Computed values

[PBEsol+DMFT] full-Heusler TaFe2Al: largest lasting moment of a d shell in the paramagnet = 0.057 μB, largest instantaneous moment of a d shell = 1.616 μB
[MN12-SX] TlAlPAs (P-4m2): calculated band gap = 0.9 eV
[PET-OMAD-S (machine-learned potential)] Ca4BiSeSI (I-4m2) (remark: doubtful: the cell and its end members may not have kept one structure): energy of mixing from Ca4BiSe2I and Ca4BiS2I in the I4/mmm structure = -2.073 meV/atom
[HSE] Pd3Zn (Pm-3m), biaxially strained by +1.5% in the (001) plane: volume = 15 Å³/atom
[GGA-PBEsol] TaAgCo4 (F-43m): bulk modulus = 223 GPa
[GGA-PBEsol] In2S (indium(I) sulfide) (Cmcm): volume = 24 Å³/atom
[r²SCAN] SrV2O6 (strontium metavanadate) (C2/m): shortest distance from Sr to its first shell of neighbours = 2.456 Å, longest distance from Sr to its first shell of neighbours = 2.481 Å
[DFT-LDA] Sc2InAl2N5 (R3m) (remark: doubtful: it includes the strain energy of another functional's geometry): formation energy = -1.5 eV/atom
[r²SCAN] Cu2InAlS2Se2 (P1): hole mass (harmonic mean over directions) = 0.505 m_e
[PET-OMat-S (machine-learned potential)] Cd4HgS4Te (Imm2), biaxially strained by +2% in the (001) plane (remark: without LO-TO splitting): highest zone-center phonon = 249 cm-1
[r2SCAN+D3(BJ)+SOC] Zn3TeN4 (I-42m): hole mass (harmonic mean over directions) = 0.330 m_e
[GGA-PBEsol] Cd3ZnO4 (Pm): lowest optical phonon at the zone centre (negative if imaginary) = 46.65 cm⁻¹
[GGA-PBEsol] Zr6PdIn (Pm-3): density of states within about 0.2 eV of the Fermi level = 1.150 states/eV per atom, shear modulus (Hill average) = 43.43 GPa, Young's modulus (Hill average) = 115.7 GPa, elastic constant C11 = 204.4 GPa, elastic constant C12 = 69.55 GPa, elastic constant C44 = 32.10 GPa
[WC] A15 V3As (Pm-3n): formation energy = -0.5 eV/atom
[r²SCAN] MgCdTe2 (R3m): lowest optical phonon at the zone centre (negative if imaginary) = 33.19 cm⁻¹, mean lattice thermal conductivity at 300 K = 6.491 W/(m K), lattice thermal conductivity across the c axis at 300 K = 6.877 W/(m K), lattice thermal conductivity along the c axis at 300 K = 5.720 W/(m K), mean lattice thermal conductivity at 300 K with a single isotope of each element = 6.664 W/(m K)
[DFT-LDA] BaFe2C2 (I4/mmm), biaxially strained by +1.5% in the (001) plane: volume = 14 Å³/atom